## (001) ScMnGe surface (space group I4/mmm), 20.1 Å film
PBEsol results
surface energy: 0.96 J/m²

## SnGe2Se2Te (space group Cmc21), (110) surface, 11.4 Å film
HSEsol results
remark: doubtful: it includes the strain energy of another functional's geometry
surface energy: 0.12 J/m²

## (111) ZrCd3 surface (space group Pm-3m), 7.5 Å film
PBEsol results
surface energy: 1.29 J/m²

## (110) YMoN3 surface (space group P21/m), 8.9 Å film
PET-MAD-S 1.6 (machine-learned potential) results
surface energy: 0.96 J/m²

## CaPtP (space group Pmc21), (110) surface, 11.5 Å film
HISS results
remark: doubtful: it includes the strain energy of another functional's geometry
surface energy: 1.45 J/m²

## (001) HfNi4P2 surface (space group P42/mnm), 5.3 Å film
r²SCAN+rVV10 results
surface energy: 2.45 J/m²

## BaZn (space group P63/mmc), (11-20) surface, 11.5 Å film
r2SCAN results
surface energy: 0.52 J/m²

## (110) VNi2Al surface (space group P4/mmm), 5.6 Å film
LDA results
remark: doubtful: it includes the strain energy of another functional's geometry
surface energy: 2.45 J/m²

## VW8 (space group I4/mmm), (100) surface, 4.7 Å film
PBEsol results
surface energy: 4.26 J/m²

## (110) CrCo5Ga4 surface (space group P4/mmm), 4.0 Å film
PBEsol results
surface energy: 1.92 J/m²

## (010) SrCa2In2Ge surface (space group Cmcm), 17.5 Å film
PBEsol results
surface energy: 0.45 J/m²

## (001) InSn2 surface (space group I4/mmm), 14.7 Å film
r²SCAN+rVV10+SOC results
surface energy: 0.49 J/m²